First-principles data

formula	symmetry	theory	result
RbYS2	#166	DFT-LDA	shear modulus (Hill average) 31.51 GPa; Young's modulus (Hill average) 78.66 GPa; elastic constant C11 97.67 GPa; elastic constant C12 27.31 GPa; elastic constant C13 31.51 GPa
PdAsS	#198	PET-OMAD-S (machine-learned potential)	shear modulus (Hill average) 41.79 GPa; Young's modulus (Hill average) 111.2 GPa; elastic constant C11 175.7 GPa; elastic constant C12 76.88 GPa; elastic constant C44 37.35 GPa; Poisson's ratio (Hill average) 0.331